We ran r2SCAN with independent particles and HSE06's gap, where absorption reaches 1 per μm on Bi₂GeTeO₈ (No. 2) (gap: HSE06, wavelength: 589, thickness: 500) (remark: by direct transitions alone, 0.32 eV above the indirect gap) and found that its photon energy at which absorption reaches 1 per μm is 4.43 eV.

When PdRb₂S₆ (No. 84) (gap: HSE06, wavelength: 589, thickness: 500) is calculated with r2SCAN+rVV10 with independent particles and HSE06's gap, where absorption reaches 1 per μm (remark: by direct transitions alone, 0.49 eV above the indirect gap), the photon energy at which absorption reaches 1 per μm is 2.46 eV.

We ran r2SCAN+rVV10 with independent particles and G0W0's gap, where absorption reaches 1 per μm on barium selenide (BaSe) (No. 63) (gap: G0W0, wavelength: 589, thickness: 500) and found that its photon energy at which absorption reaches 1 per μm is 3.40 eV.

We ran r2SCAN with independent particles and HSE06's gap, where absorption reaches 1 per μm on boron oxide (B₂O₃) (No. 43) (gap: HSE06, wavelength: 589, thickness: 500) (remark: by direct transitions alone, 0.39 eV above the indirect gap) and found that its photon energy at which absorption reaches 1 per μm is 7.91 eV.

When tetragonal magnesium manganite (gap: HSE06, wavelength: 589, thickness: 500) is calculated with r2SCAN+U with independent particles and HSE06's gap, where absorption reaches 1 per μm (remark: by direct transitions alone, 0.09 eV above the indirect gap), the photon energy at which absorption reaches 1 per μm is 3.23 eV.

We ran r2SCAN+U with independent particles and HSE06's gap, where absorption reaches 1 per μm on Mn₂Na₃O₅ (No. 2) (gap: HSE06, wavelength: 589, thickness: 500) and found that its photon energy at which absorption reaches 1 per μm is 2.71 eV.

When cubic BaF2 (Fm-3m) (gap: HSE06, wavelength: 220, thickness: 500) is calculated with r2SCAN with independent particles and HSE06's gap, where absorption reaches 1 per μm (remark: by direct transitions alone, 0.12 eV above the indirect gap), the photon energy at which absorption reaches 1 per μm is 8.88 eV.

When CuLuBaSe₃ (No. 63) (gap: HSE06, wavelength: 589, thickness: 500) is calculated with r2SCAN with independent particles and HSE06's gap, where absorption reaches 1 per μm (remark: by direct transitions alone, 0.79 eV above the indirect gap), the photon energy at which absorption reaches 1 per μm is 2.57 eV.

When LaCs₂IO₆ (No. 225) (gap: HSE06, wavelength: 589, thickness: 500) is calculated with r2SCAN+rVV10 with independent particles and HSE06's gap, where absorption reaches 1 per μm (remark: by direct transitions alone, 0.59 eV above the indirect gap), the photon energy at which absorption reaches 1 per μm is 4.60 eV.

When TbNaS₂ (No. 166) (gap: HSE06, wavelength: 589, thickness: 500) is calculated with PBE with independent particles and HSE06's gap, where absorption reaches 1 per μm (remark: by direct transitions alone, 0.87 eV above the indirect gap), the photon energy at which absorption reaches 1 per μm is 3.92 eV.

We ran r2SCAN+rVV10 with independent particles and HSE06's gap, where absorption reaches 1 per μm on RbCuS (P63/mmc) (gap: HSE06, wavelength: 589, thickness: 500) and found that its photon energy at which absorption reaches 1 per μm is 1.59 eV.

When silver molybdate (Ag₂MoO₄) (No. 227) (gap: HSE06, wavelength: 589, thickness: 500) is calculated with r2SCAN+rVV10 with independent particles and HSE06's gap, where absorption reaches 1 per μm, the photon energy at which absorption reaches 1 per μm is 4.06 eV.